Computed values

We ran PBEsol+DMFT on Co4Si (space group I4/m, tetragonal) (-1% uniaxial strain along [001]) and found that its largest long-lived d-shell local moment in the paramagnetic state is 0.462 μB, its maximum equal-time d-shell moment is 1.499 μB and its mass enhancement m*/m is 1.797.
When YCuAs (space group P-6m2) is calculated with RPA@r2SCAN, the ΔEf is -1.00 eV per atom.
When Rb2CaMgSb2 (space group P-4m2, tetragonal) is calculated with PET-OMat-S (machine-learned potential), the bulk modulus B0 is 19 GPa.
When ScGeS (space group P4/nmm, tetragonal) is calculated with MACE-MPA-0 (machine-learned potential) (remark: without LO-TO splitting), the highest-frequency Γ mode without LO–TO splitting is 255 cm^-1.
We ran r²SCAN on Cs3H2F (space group Immm) and found that its directionally averaged hole effective mass (harmonic mean) is 1.233 m0.
When WCo3Al2 (space group P4/mmm, tetragonal) is calculated with PET-OMat-S (machine-learned potential), the softest optical mode frequency at q = 0 (negative if unstable) is 122.5 cm^-1.
When Ca2RhPt3 (space group R-3m, rhombohedral) is calculated with r²SCAN (remark: without LO-TO splitting), the highest-frequency Γ mode without LO–TO splitting is 238 cm^-1.
When TeSe2 (space group C2, monoclinic) is calculated with optB86b-vdW (remark: doubtful: it relaxed to a cell whose proportions differ from the given one's by over 8%; without LO-TO splitting), the highest-frequency Γ mode without LO–TO splitting is 170 cm^-1.
We ran PET-OMAD-S+D3(BJ) (machine-learned potential) on Bi2O2S (space group Pnnm, orthorhombic) (at 12 GPa) and found that its atomic volume is 15.3 A^3/atom.
We ran HSE06 on YAu5 (space group P6/mmm, hexagonal) (on the lattice of YZn5) and found that its calculated band gap is 0.00 eV.
When Cs2SnS2O8 (space group R-3m, rhombohedral) is calculated with mBJ (remark: doubtful), the me* is 1.55 m0.
We ran PET-OMat-S (machine-learned potential) on V4Ni (space group C2/m, monoclinic) (+1.5% biaxial strain in the (001) plane) and found that its softest optical mode frequency at q = 0 (negative if unstable) is 126.5 cm^-1.